DFT results

formula	symmetry	system	theory	result
Mo3S2SeTe3	Cm	P = 4 GPa	rVV10	softest optical mode frequency at q = 0 (negative if unstable) 78.67 cm⁻¹
CdHe2HfF6	Fm-3m	lattice parameters set to CdHe2TiF6 values	SevenNet-l3i5 (machine-learned potential)	softest optical mode frequency at q = 0 (negative if unstable) -151.4 cm⁻¹
PbGeSi2O8	Immm	-	DFT (PBEsol)	softest optical mode frequency at q = 0 (negative if unstable) 91.13 cm⁻¹; direction-averaged optical dielectric constant 4.659; Tr(κ_L)/3 at 300 K 7.250 W/m-K; lattice thermal conductivity (κ_xx + κ_yy + κ_zz)/3 at 300 K with one isotope per element 7.309 W/m-K; mean long-wavelength refractive index 2.159
Cu2NbTaSi4	P4mm	-	PET-OMAD-S (machine-learned potential)	softest optical mode frequency at q = 0 (negative if unstable) 113.4 cm⁻¹
Mg2C3 (dimagnesium tricarbide)	C2/m	-	DFT (r2SCAN)	softest optical mode frequency at q = 0 (negative if unstable) 232.5 cm⁻¹
PbB2ZrS3O3	P1	-	DFT (r2SCAN)	softest optical mode frequency at q = 0 (negative if unstable) 55.66 cm⁻¹; direction-averaged optical dielectric constant 5.535; mean long-wavelength refractive index 2.353
H2SeCl	P1	P = 4 GPa	rVV10	softest optical mode frequency at q = 0 (negative if unstable) 38.21 cm⁻¹
InPdNb3Hf	P1	-	PET-MAD-S 1.6 (machine-learned potential)	softest optical mode frequency at q = 0 (negative if unstable) 54.97 cm⁻¹